According to LDA (VWN), Nb$_3$Te$_2$ (niobium telluride) (I4/mmm) (-2% (001) biaxial strain) has an electronic DOS in a window of about ±0.2 eV centered on the Fermi energy of 0.473 states/eV per atom.

According to WC, Pd$_5$Ga intermetallic (P-62m) (remark: doubtful) has an electronic DOS in a window of about ±0.2 eV centered on the Fermi energy of 0.860 states/eV per atom.

According to HSE06 hybrid DFT, YScZr intermetallic (P3m1) has an electronic DOS in a window of about ±0.2 eV centered on the Fermi energy of 1.173 states/eV per atom and a mean carrier speed at the Fermi energy of 2.284 10⁵ m/s.

According to r2SCAN meta-GGA, LiZnPtSn intermetallic (F-43m) has an electronic DOS in a window of about ±0.2 eV centered on the Fermi energy of 0.252 states/eV per atom and a mean carrier speed at the Fermi energy of 10.35 10⁵ m/s.

According to optB88-vdW, Mo4WRu (P4/mmm) has an electronic DOS in a window of about ±0.2 eV centered on the Fermi energy of 1.030 states/eV per atom.

According to HSE06 hybrid DFT, SrAlPd$_2$Ga intermetallic (I-4m2) (cell parameters taken from SrMgPd$_2$Ga) has an electronic DOS in a window of about ±0.2 eV centered on the Fermi energy of 0.412 states/eV per atom.

At the vdW-DF-cx level, MgLaCuAu intermetallic (R3m) shows an electronic DOS in a window of about ±0.2 eV centered on the Fermi energy of 0.665 states/eV per atom and a mean carrier speed at the Fermi energy of 4.925 10⁵ m/s.

At the HSE06 hybrid DFT level, ZrIr$_2$Pd intermetallic (P4/mmm) (cell parameters taken from ZrIr$_2$Ni) shows an electronic DOS in a window of about ±0.2 eV centered on the Fermi energy of 0.398 states/eV per atom and a mean carrier speed at the Fermi energy of 6.780 10⁵ m/s.

According to WC, BaPd$_2$Si (barium palladium silicide) (R-3m) has an electronic DOS in a window of about ±0.2 eV centered on the Fermi energy of 0.593 states/eV per atom and a mean carrier speed at the Fermi energy of 5.763 10⁵ m/s.

At the DFT (PBEsol) level, ZrPd (P4/nmm) (on the lattice of TaPd) shows an electronic DOS in a window of about ±0.2 eV centered on the Fermi energy of 0.778 states/eV per atom.

According to WC, CoIn$_2$SnBi intermetallic (P3m1) has an electronic DOS in a window of about ±0.2 eV centered on the Fermi energy of 0.608 states/eV per atom.

According to MS-PBEl, ordered Ta$_{0.5}$Nb$_{0.5}$SiC$_2$ (P3m1) (remark: doubtful: the average over energy may be far from the value at the Fermi level itself, and can even change the other way) has an electronic DOS in a window of about ±0.2 eV centered on the Fermi energy of 0.295 states/eV per atom.

At the LAK level, FeCo4Pd (P3m1) (on the lattice of FeCo4Ni) shows an electronic DOS in a window of about ±0.2 eV centered on the Fermi energy of 0.630 states/eV per atom, a spin polarization P close to the Fermi level of -62.02 % and a maximum site-projected spin moment of 2.810 μB.

According to r2SCAN+rVV10, PdInSn intermetallic (P6$_3$mc) has an electronic DOS in a window of about ±0.2 eV centered on the Fermi energy of 0.347 states/eV per atom.

According to DFT (PBEsol), Nb$_5$Mn intermetallic (Cmmm) has an electronic DOS in a window of about ±0.2 eV centered on the Fermi energy of 0.950 states/eV per atom, a shear modulus (VRH average) of 46.81 GPa, a Young's modulus (Voigt–Reuss–Hill average) of 130.1 GPa, a Poisson's ratio ν$_H$ in the Hill approximation of 0.389, a v$_L$ (polycrystal) of 5.410 km/s and a transverse elastic wave velocity in the polycrystal of 2.304 km/s.

At the DFT (PBEsol) level, CoWP2 (P63/mmc) shows an electronic DOS in a window of about ±0.2 eV centered on the Fermi energy of 0.468 states/eV per atom.

At the r2SCAN meta-GGA level, ordered PbGe$_{0.25}$Sn$_{0.75}$ (Cmm2) (+3.6% uniaxial strain parallel to [001]) shows an electronic DOS in a window of about ±0.2 eV centered on the Fermi energy of 0.184 states/eV per atom, an E$_{strained}$ − E$_{unstrained}$ of 4.407 meV atom⁻¹ and a uniaxial stress (tension positive) of 1.036 GPa.

According to HSE06 hybrid DFT, ordered Sr$_{0.5}$Ca$_{0.5}$Cd (Fm-3m) has an electronic DOS in a window of about ±0.2 eV centered on the Fermi energy of 0.578 states/eV per atom, a mean carrier speed at the Fermi energy of 8.173 10⁵ m/s, a shear modulus (VRH average) of 17.45 GPa, a Young's modulus (Voigt–Reuss–Hill average) of 43.18 GPa, an elastic tensor component C$_{11}$ of 42.05 GPa and an elastic tensor component C$_{12}$ of 20.03 GPa.

At the DFT (PBEsol) level, Nb$_2$PtPd$_3$ intermetallic (Pmm2) shows an electronic DOS in a window of about ±0.2 eV centered on the Fermi energy of 0.611 states/eV per atom, a shear modulus (VRH average) of 95.69 GPa, a Young's modulus (Voigt–Reuss–Hill average) of 252.6 GPa, an isotropically averaged Drude plasma energy of 5.946 eV, a direction-averaged ρλ of 8.381 10⁻¹⁶ Ω m² and a Poisson's ratio ν$_H$ in the Hill approximation of 0.320.

At the DFT (PBEsol) level, Mg$_2$B (magnesium boride) (R-3m) shows an electronic DOS in a window of about ±0.2 eV centered on the Fermi energy of 0.322 states/eV per atom, an isotropically averaged Drude plasma energy of 6.002 eV, a basal-plane Drude plasma energy ħω_p of 6.361 eV, a c-axis Drude plasma frequency of 5.210 eV, a direction-averaged ρλ of 12.46 10⁻¹⁶ Ω m² and a ρ$_{0λ}$ within the basal plane of 11.26 10⁻¹⁶ Ω m².

According to HSE06 hybrid DFT, cubic NbBaO$_3$ has an electronic DOS in a window of about ±0.2 eV centered on the Fermi energy of 0.214 states/eV per atom.

At the r2SCAN meta-GGA level, W$_5$Ru$_3$ intermetallic (Pm) shows an electronic DOS in a window of about ±0.2 eV centered on the Fermi energy of 0.794 states/eV per atom.

At the DFT-LDA level, Zn2NI (P63/mmc) (at 0.5 GPa) shows an electronic DOS in a window of about ±0.2 eV centered on the Fermi energy of 0.159 states/eV per atom.

At the DFT (PBEsol) level, La$_2$ScSnN (lanthanum scandium tin nitride) (P4/mmm) (remark: doubtful: the average over energy may be far from the value at the Fermi level itself, and can even change the other way) shows an electronic DOS in a window of about ±0.2 eV centered on the Fermi energy of 0.892 states/eV per atom.